Task: estimate the r2SCAN+rVV10 result for the band of the Si-O stretch of OH bonded to Si (mixed with the symmetric N-C stretch of CH3 bonded to N; the higher in wavenumber of 2 such; one mode per cell) at the reacting site before the step O-Mo(NMe2)3* → O-MoH(NMe2)2* + MeN=CH2 (earlier: Mo(NMe2)4 binds at O-H and loses NMe2 as HNMe2) on hydroxylated α-cristobalite SiO2(101) (single silanols, 4.9 OH/nm²) (A_cell = 1.6 nm²).
Answer: average interatomic distance in the bonds that stretch 1.615 Å, Cartesian force constant of the bonded pair projected onto the bond axis 27.1 eV/Å² and contribution of the assigned motion to the band 50 %